Calculated properties

PtPdCu$_2$ (Fm-3m, no. 225) was studied in DFT-PBEsol, where its volume per atom equals 13.1 Å3/atom.
A neutral missing Cd atom (site 5 of 5) in Cd$_5$ZnS$_5$Te (P3m1, no. 156) (36-atom simulation cell) was studied in r2SCAN+D4, where its calculated energy gap between occupied and unoccupied states equals 0.000 eV.